{"compound": "In2AlP2As", "space_group": "P3m1", "system": "+1% biaxial strain in the (0001) plane", "method": "GGA-PBEsol", "volume [Å³/atom]": 24.9}
{"compound": "ZrTiGe2Sb2", "space_group": "P4mm", "method": "HSE", "formation energy [eV/atom]": -0.57}
{"compound": "Cs2YbCl4", "space_group": "I4/mmm", "method": "r²SCAN", "volume [Å³/atom]": 35.8}
{"compound": "Ga4AlPSb4", "space_group": "R3m", "method": "AM05", "density of states within about 0.2 eV of the Fermi level [states/eV per atom]": 0.038}
{"compound": "Cu2Si", "space_group": "P4/nmm", "system": "on the lattice of Ni2Si", "method": "r²SCAN", "resistivity times mean free path, ρλ (along c) [10⁻¹⁶ Ω m²]": 10.41}
{"compound": "sodium manganese tin bromide (Na2MnSnBr6)", "space_group": "R3", "method": "LDA", "magnetic moment [μB/atom]": 0.50}
{"compound": "intermetallic MgLuPdAg", "space_group": "F-43m", "method": "r²SCAN", "density [g/cm³]": 8.979, "mean distance to the nearest neighbour [Å]": 2.918, "lattice constant a [Å]": 6.738, "mean distance from the Lu site to its 14 nearest neighbours [Å]": 3.111}
{"compound": "intermetallic Au3Cu", "space_group": "Pm-3m", "system": "-4.5% uniaxial strain along [111], other dimensions held", "method": "r²SCAN", "energy relative to the unstrained cell [meV/atom]": 22.57, "uniaxial stress, positive in tension [GPa]": -11.26}
{"compound": "LaYMn2Co2Sb4", "space_group": "C222", "method": "MACE-MPA-0 (machine-learned potential)", "remark": "doubtful: it relaxed to a cell whose proportions differ from the given one's by over 8%", "shear modulus (Hill average) [GPa]": 30.61, "Young's modulus (Hill average) [GPa]": 81.30, "Poisson's ratio (Hill average)": 0.328, "longitudinal speed of sound in a polycrystal [km/s]": 4.009, "transverse speed of sound in a polycrystal [km/s]": 2.028, "elastic Debye temperature [K]": 245.2}
{"compound": "TiV2MoO6", "space_group": "R3", "method": "r²SCAN", "remark": "doubtful; without LO-TO splitting", "highest zone-center phonon [cm-1]": 629}
{"compound": "tin sulfide (SnS2)", "space_group": "Fd-3m", "method": "LDA", "volume [Å³/atom]": 22.3}
{"compound": "lutetium gallium nitride (Lu3GaN)", "space_group": "Pm-3m", "method": "GGA-PBEsol", "resistivity at 300 K [μΩ cm]": 23.0}
{"compound": "In4NAs3", "space_group": "Pmm2", "method": "PET-OMat-S (machine-learned potential)", "remark": "without LO-TO splitting", "highest zone-center phonon [cm-1]": 448}
{"compound": "MgSn", "space_group": "P-6m2", "method": "MS2", "theoretical band gap [eV]": 0.00}
{"compound": "Pb5Hg2S6Se", "space_group": "Imm2", "method": "AM05", "hole mass (harmonic mean over directions) [m_e]": 0.874}
{"compound": "indium tantalum oxide (InTaO4)", "space_group": "Cmmm", "method": "r2SCAN+D3(BJ)-ATM", "theoretical band gap [eV]": 3.07}
{"compound": "SrBaNBr", "space_group": "R-3m", "method": "PET-MAD-S 1.6+D3(BJ) (machine-learned potential)", "elastic constant C44 [GPa]": 29.88, "Poisson's ratio (Hill average)": 0.246, "longitudinal speed of sound in a polycrystal [km/s]": 4.026, "transverse speed of sound in a polycrystal [km/s]": 2.335, "elastic Debye temperature [K]": 259.0}
{"compound": "TiAl3-type Pd3In", "space_group": "I4/mmm", "system": "at 5 GPa", "method": "HSE", "lowest optical phonon at the zone centre (negative if imaginary) [cm⁻¹]": 143.6}
{"compound": "molybdenum tungsten oxide (MoWO5)", "space_group": "Amm2", "method": "HSE", "remark": "without LO-TO splitting", "highest zone-center phonon [cm-1]": 759}
{"compound": "Sc2HfZn", "space_group": "P4/mmm", "method": "r2SCAN+rVV10", "remark": "doubtful: it includes the strain energy of another functional's geometry", "formation energy [eV/atom]": -0.18}
{"compound": "Ti2Hf5C7", "space_group": "R3m", "method": "HSE", "formation energy [eV/atom]": -0.40}
{"compound": "barium platinum selenide (BaPtSe6)", "space_group": "P-1", "method": "r²SCAN", "lowest optical phonon at the zone centre (negative if imaginary) [cm⁻¹]": 29.00}
{"compound": "HfTa3CN3", "space_group": "Pm-3m", "method": "LDA", "density of states within about 0.2 eV of the Fermi level [states/eV per atom]": 0.379}
{"compound": "Mg2Cd2S3Te", "space_group": "Cmmm", "method": "AM05", "remark": "without LO-TO splitting", "highest zone-center phonon [cm-1]": 269}